Computed values

Crystal; Space group; Case; Functional; Remark; Specific surface energy [J m-2]
CaMgIn; P4/nmm; (100) facet, 13.4 Å film; PET-OMAD-S (machine-learned potential); -; 0.72
BeZn3Te4; I-42m; (100) facet, 8.9 Å film; HISS; doubtful: it includes the strain energy of another functional's geometry; 0.93
Sr4Bi2O; I4mm; (100) surface, 9.9 Å film; DFT (r2SCAN); -; 0.72
CaAgAsO4; I-4; (100) facet, 5.6 Å film; DFT (PBEsol); -; 0.34